First-principles data

Al1 B3 N4, nanosheet; DFT-PBEsol (remark: doubtful: the cell and its end members may not have kept one structure); mixing enthalpy ΔH_mix with respect to BN and AlN in the same 2D structure 261.2 meV atom⁻¹